ZrHf2TiS8 (C222, orthorhombic), under uniaxial strain of +3% in the [001] direction
functional: PET-OMAD-S (machine-learned potential)
strain energy: 5.388 meV atom⁻¹
tension-positive uniaxial stress: 2.675 GPa

ScBa2BiO6 (P4/mmm), +1.5% biaxial strain in the (001) plane
functional: PET-OMat-S (machine-learned potential)
strain energy: 5.475 meV atom⁻¹
half-trace of the in-plane stress tensor (compression negative): 3.656 GPa